DFT results

Task: estimate the harmonic transition-state theory on RPBE//rev-vdW-DF2 result for the reaction Co(tmeda)Cl2* → Co(tmeda)Cl* + Cl* on Si-terminated CoSi2(111) precovered with 8.1 Cl per nm² (1.49 nm² cell, tmeda: tetramethylethylenediamine) (remark: the barrier may be far too high, as the path may not begin at the reactant's lowest pose; the surface itself rearranges; only an estimate, as no saddle converged; may be too fast, as any rise to the separated fragments isn't counted).
Answer: base-10 logarithm of the reaction probability per incident gas molecule at 300 °C, if not blocked by the layer -26.7

Task: estimate the rev-vdW-DF2 result for the band of the C-C stretch of CH3 bonded to C (mixed with the wag of SiH2 bonded to N and O; the lower in wavenumber of 2 such; 2 modes per cell) at the reacting site before the step O-H* + O-SiH2(NEt2)* → (O)2SiH2* + HNEt2 (earlier: SiH2(NEt2)2 binds at O-H and loses NEt2 as HNEt2) on amorphous InGaZnO4 surface with 6.9 OH groups per nm² (cell covering 1.2 square nanometres) (remark: one small patch, and a learned potential made the glass).
Answer: mean bond distance of the stretching bonds 1.526 angstrom